DFT results

[DFT (r2SCAN)] diamond-cubic Ge (space group #227), substitutional Sr impurity (SrGe), relaxed off-site Sr, interstitial–vacancy-like configuration, defect charge -2: length of each of the 3 shortest Sr–Ge contacts, counting neighbors of Sr and of its unrelaxed position = 2.94 angstrom, distance r(Sr–Ge) to the 4th nearest Ge (counting atoms neighbouring Sr or its site before relaxation) = 2.99 angstrom